Compound & Symmetry & System & Method & Result \\
\hline
Al$_{4}$Zn$_{4}$Ag$_{3}$ & P$\bar{1}$ & - & r2SCAN & a 4.970 Å; b 6.244 Å; cell length c 6.362 Å; mass per unit volume 6.659 g/cm3; mean distance to the closest neighbouring atom 2.708 Å; minimum interatomic distance 2.665 Å \\
AuCo$_{2}$Te$_{4}$ & I4$_{1}$/amd & neutral O$_{\mathrm{i}}$, 28-atom simulation cell & PBEsol & electronic DOS in a window of about ±0.4 eV centered on the Fermi energy 0.419 states/eV per atom \\